Calculated properties

## HF-induced scission of the B–O bond of the anionic complex [BF(OH)2-OH]⁻ in the aqueous phase, 3 additional explicit water molecules, 1 M etchant, dissociative pathway
r2SCAN-D4/SMD//B3LYP-D4 results
remark: this method missed its lab check
free energy of the pre-reaction complex with respect to the isolated reactants at 25 °C: -5.6 kJ mol⁻¹
Gibbs energy of the first transition state relative to the separated reactants (B-O breaks, 25 °C): 17.9 kJ/mol
Gibbs free energy of the intermediate (bond cleaved, nothing in its place) relative to the separated reactants at 25 °C: -16.3 kJ mol⁻¹
Gibbs energy at 25 °C of the second transition state, where the boron–fluorine bond forms, referenced to infinitely separated reactants: 16.1 kJ mol⁻¹
free energy of the product complex with respect to the isolated reactants at 25 °C: -23.9 kJ mol⁻¹

## splitting of the silicon–nitrogen bond of Si(OH)2-NH in the Si(OH)2NH(SiH2NH)3 ring, a molecular model of silicon nitride, on reaction with OH⁻ in water, microsolvated by 3 extra waters, 1 mol/L etchant, associative route
r2SCAN-D4/SMD//B3LYP-D4 results
remark: this method missed its lab check
free energy of the pre-reaction complex with respect to the isolated reactants at 25 °C: -13.8 kJ mol⁻¹
ΔG at 25 °C from the separated reactants to the first transition state (Si–O bond formation with hydrogen transfer): 42.6 kJ mol⁻¹
relative free energy ΔG of the adduct IM1 at 25 °C (separated reactants taken as zero): 7.5 kJ mol⁻¹
relative Gibbs energy of the adduct INT2 (25 °C, separated reactants as zero): 52.1 kJ mol⁻¹
free energy of the product complex with respect to the isolated reactants at 25 °C: -38.8 kJ mol⁻¹

## Si–O bond scission by H3PO4(aq) in the SiF3-OB(OH)2 cluster model of borosilicate glass, microsolvated by 3 extra waters, 1 mol/L etchant, associative route
r2SCAN-D4/SMD//B3LYP-D4 results
remark: this method missed its lab check
free energy of the pre-reaction complex with respect to the isolated reactants at 25 °C: 20.7 kJ mol⁻¹
relative free energy ΔG of the adduct IM1 at 25 °C (separated reactants taken as zero): 3.4 kJ mol⁻¹
ΔG(separated reactants → TS2) for Si–O bond formation with transfer of H at 25 °C: 19.4 kJ mol⁻¹
relative Gibbs energy of the adduct INT2 (25 °C, separated reactants as zero): 2.3 kJ mol⁻¹
Int3 adduct free energy vs. free reactants (25 °C): 10.2 kJ mol⁻¹
Gibbs free energy of the fourth intermediate (adduct) relative to the separated reactants at 25 °C: 18.9 kJ mol⁻¹

## the aqueous cleavage of the Si-O bond of Si(OSiH3)2(OH)-OSiH3 (a cluster model of SiO2) by water (helped by H2SO4), 3 further explicit waters, etchant at 1 mol/L, its parts already together, associative path
ωB97M-V/SMD//B3LYP-D4 results
remark: this method missed its lab check
free energy of the pre-reaction complex with respect to the isolated reactants at 25 °C: 31.0 kJ mol⁻¹
free energy of the Si–O bond-forming transition state TS1 relative to the isolated reactants at 25 °C: 71.2 kJ mol⁻¹
relative free energy ΔG of the adduct IM1 at 25 °C (separated reactants taken as zero): 69.2 kJ mol⁻¹
relative Gibbs energy of the adduct INT2 (25 °C, separated reactants as zero): 66.1 kJ mol⁻¹
ΔG(TS3, Si–O cleavage + H transfer) vs. separated reactants at 25 °C: 73.6 kJ mol⁻¹
free energy of the product complex with respect to the isolated reactants at 25 °C: 43.5 kJ mol⁻¹

## the aqueous cleavage of the Si-Si bond of SiH2-Si on an edge of a ten-atom cage cut from silicon and capped with H, as on a (100) face (a cluster model of silicon) by HF2⁻, 3 further explicit waters, etchant at 1 mol/L, associative path
ωB97M-V/SMD//B3LYP-D4 results
remark: this method missed its lab check
free energy of the pre-reaction complex with respect to the isolated reactants at 25 °C: 26.1 kJ mol⁻¹
ΔG(separated reactants → TS1) for Si-F formation with 2 H transfers at 25 °C: 70.3 kJ mol⁻¹
relative free energy ΔG of the adduct IM1 at 25 °C (separated reactants taken as zero): 52.6 kJ mol⁻¹
G_rel of intermediate 2 after bond scission and attachment of a new group to the center (25 °C, reference: separated reactants): 76.9 kJ mol⁻¹
ΔG(TS3, H transfer) vs. separated reactants at 25 °C: 77.1 kJ mol⁻¹
free energy of the product complex with respect to the isolated reactants at 25 °C: -55.0 kJ mol⁻¹

## reaction of H2O2 with VO(OH)2–OVO(OH)2 (model compound for V2O5) in water that cleaves the V–O linkage but not the reagent's O–O bond, 1 M etchant, 3 more waters treated explicitly, bond from the metal to the incoming group forms first
ωB97M-V/SMD//B3LYP-D4 results
remark: this method missed its lab check; includes the metal's uptake of water; the metal may hold too few waters; forms with a further bridge, which can be much lower, were left out
free energy of the pre-reaction complex with respect to the isolated reactants at 25 °C: 33.1 kJ mol⁻¹
free energy of the V–O bond-forming transition state TS1 relative to the isolated reactants at 25 °C: 47.9 kJ mol⁻¹
free-energy difference at 25 °C (first intermediate, with the bond intact and a non-water entering group attached to the metal, minus separated reactants): 38.7 kJ mol⁻¹
Gibbs energy of the 2nd intermediate with respect to the infinitely separated reactants at 25 °C (bond retained, new group other than water coordinated to the metal): 25.1 kJ mol⁻¹
relative Gibbs energy of TS3 at 25 °C (V-O bond formation and H transfer, separated reactants = 0): 41.8 kJ mol⁻¹
free energy of intermediate 3 with respect to the isolated reactants at 25 °C (bond not yet cleaved, metal bearing a new group other than water): -1.2 kJ mol⁻¹

## the aqueous cleavage of the Si-N bond of Si(OH)F2-NHSiH3 (a cluster model of silicon nitride) by HF2⁻, 3 further explicit waters, etchant at 1 mol/L, associative path
LC-ωPBE-D3(BJ)/SMD//B3LYP-D4 results
remark: this method missed its lab check
free energy of the pre-reaction complex with respect to the isolated reactants at 25 °C: 14.2 kJ mol⁻¹
free energy of the Si–F bond-forming transition state TS1 relative to the isolated reactants at 25 °C: 29.3 kJ mol⁻¹
relative free energy ΔG of the adduct IM1 at 25 °C (separated reactants taken as zero): 2.5 kJ mol⁻¹
Gibbs free energy change from the isolated reactants to the second transition state (hydrogen transfer) at 25 °C: 8.4 kJ mol⁻¹
relative Gibbs energy of the adduct INT2 (25 °C, separated reactants as zero): -5.1 kJ mol⁻¹
free energy of the product complex with respect to the isolated reactants at 25 °C: -39.2 kJ mol⁻¹

## the aqueous cleavage of the Si-N bond of Si(OSi(OH)3)(OH)2-NHSiH3 (a cluster model of nitride with silica on it) by acid hydrolysis with H3O⁺, 3 further explicit waters, etchant at 1 mol/L, associative path
ωB97M-V/C-PCM//B3LYP-D4 results
remark: this method missed its lab check
free energy of the pre-reaction complex with respect to the isolated reactants at 25 °C: 13.1 kJ mol⁻¹
free energy of the Si–O bond-forming transition state TS1 relative to the isolated reactants at 25 °C: 21.3 kJ mol⁻¹
relative free energy ΔG of the adduct IM1 at 25 °C (separated reactants taken as zero): 20.6 kJ mol⁻¹
relative Gibbs energy of the adduct INT2 (25 °C, separated reactants as zero): 28.7 kJ mol⁻¹
Gibbs free energy change from the isolated reactants to transition state 3 (silicon–nitrogen bond scission) at 25 °C: 35.1 kJ mol⁻¹
free energy of the product complex with respect to the isolated reactants at 25 °C: -41.8 kJ mol⁻¹